Simulation summary

Calculations on Th-site Ba in monoclinic ThCN [C2/m] (1/8 substitution) with DFT-HSE06 yield a computed highest occupied to lowest unoccupied eigenvalue gap of 0.000 eV.